Computed values

1. amorphous HfO2 with 6.7 OH per nm², (cyclopentadienyl)tris(dimethylamido)hafnium adsorbed on a full inhibitor layer of 2,2,6,6-tetramethyl-3,5-heptanedione (enol) (bound by Hthd + OH* → C11H19O2* + H2O; 1.7 per nm²), less one molecule per cell,, 1.19 nm² cell, gas at 10 Pa: transition-state theory on ωB97M-V//r2SCAN+rVV10 (remark: not checked against measurements; one patch of a glass that a learned potential made; with estimated vibrations) log10(θ) at adsorption-desorption equilibrium for the intact molecule, 250 °C, reactions ignored -3.4
2. w-Al₀.₆₇Sc₀.₃₃N:Lu with Lu at 4.17% of cation sites, zero stress, one Al₃₀Sc₁₆Lu₂N₄₈ special quasirandom structure (SQS): r2SCAN+rVV10 static dielectric constant perpendicular to c at fixed strain 9.60, static relative permittivity ε_r along c at constant strain 13.41
3. aluminum antimonide AlSb [F4̄3m], beryllium incorporated on the aluminum sublattice, best-case growth conditions for incorporation, μ_Be = 0 eV and μ_Al = -0.48 eV with the elemental standard states as zero: r2SCAN+rVV10 with HSE06 band edges + a hydrogenic model with r2SCAN's band mass (remark: not checked against measurements) formation energy in the 0 charge state with the Fermi level at the valence band maximum 0.91 eV
4. InGaZnO₄ (amorphous, low density, 5.53 g/cm³), O atom (bonded to 2 In and 1 Zn at 1.97 to 2.15 Å), quenched structure 1, no defects: LAK on r2SCAN geometries (remark: such values missed their lab check; a learned potential made the glass) electric quadrupole coupling constant C_Q of the O-17 nucleus 5.47 MHz
5. clean (110)-oriented RuAl surface, surface Ru atom (bonded to 6 Al and 4 Ru, and to N of the adsorbate; 0.1 Å above the adsorbate-free surface's top heavy atom) beside intact adsorbed pyridine, surface coverage 1.00 nm⁻²: r2SCAN+rVV10 shortest Ru–Al bond 2.57 Å, max. Ru-Al bond distance 2.66 Å, shortest Ru–Ru bond length 2.96 Å, maximum Ru–Ru bond length 3.08 Å, Ru(surface)-N(adsorbate) bond distance 2.19 Å
6. ruthenium silicide RuSi [Pm3̄m], tungsten incorporated on the ruthenium sublattice: PBEsol + defect scattering theory (remark: not checked against measurements; may not be converged with the cell's size) residual resistivity increase per at.% of defects, dilute limit 5.76 μΩ cm per at.%
7. CoCp(CO)2 adsorbed on α-cristobalite SiO2(101) with 4.9 single silanols per nm², molecular adsorbate, areal density 0.61 nm⁻²: rev-vdW-DF2//r2SCAN+rVV10 (remark: the same calculation in r2SCAN+rVV10 missed its lab check) energy of adsorption, negative when adsorption is favorable -0.73 eV
8. gas-phase reaction Ti(tBu)(NMe2)3 → TiH(NMe2)3 + Me2C=CH2: transition-state theory on ωB97M(2)//PBE0-D3(BJ) (remark: not checked against measurements) lg(k∞/s⁻¹) at T = 200 °C -4.1, lg(k∞/s⁻¹) at T = 300 °C -1.1, lg(k∞/s⁻¹) at T = 400 °C 1.0
9. a-Al₂O₃ (7.2 OH/nm²), reaction Mo(cht)(CO)3 → Mo(cht)(CO)2* + CO (Mo(cht)(CO)3 = tricarbonyl(cycloheptatriene)molybdenum) at a full inhibitor layer of acetylacetone (enol) (bound by Hacac + OH* → C5H7O2* + H2O; 3.6 per nm²), slab cell with a surface area of 1.11 nm²: ωB97M-V//r2SCAN+rVV10 (remark: not checked against measurements; a surface atom is drawn up, over an unknown barrier; an unconfirmed saddle; one patch of a glass that a learned potential made; the slab has a lower form) ΔE‡ relative to the separated reactants 1.73 eV, E_a from the adsorbed state 2.50 eV, transition-state energy difference between the inhibited and uninhibited surfaces (inhibited − uninhibited, each at its best site) 1.55 eV
10. sixth transition state in the aqueous cleavage of the Si-O bond of Si(NH2)2(OH)-OSiH3 (a cluster model of silicon oxynitride) by acid hydrolysis with H3O⁺, 3 further explicit waters, etchant at 1 mol/L, associative path; at this point: Si-O breaks: ωB97M-V/SMD//B3LYP-D4 Wiberg bond index (WBI) for the Si-O bond to the departing group 0.16, IAO atomic charge at the Si centre 1.83 e, IAO partial charge of the leaving oxygen atom -0.88 e
11. Ru_6 on bare wz-ZnO(101̄0), prior to any reaction with the substrate: HSE06+D3(BJ)//r2SCAN+rVV10 (remark: the same calculation in r2SCAN+rVV10 missed its lab check; the program warned about an electronic state; the flat form isn't level) energy of the heaped or upright form less the flat-lying form -0.50 eV
12. In-Ga-Zn oxide (amorphous, 2:1:1 metal atomic ratio), In atom (bonded to 5 O; 2.99 Å from the defect) at interstitial H (charge -1; as a hydroxyl; nearest metals Zn at 2.4 Å, Zn at 2.5 Å, In at 2.6 Å, In at 2.8 Å and In at 3.0 Å): DFT (r2SCAN) (remark: such values missed their lab check, which had only other elements; a learned potential made the glass; metals trap two of the electrons, and in HSE06 such forms are almost never as stable as charge +1) indium-115 quadrupolar coupling C_Q -119 MHz, η_Q 0.54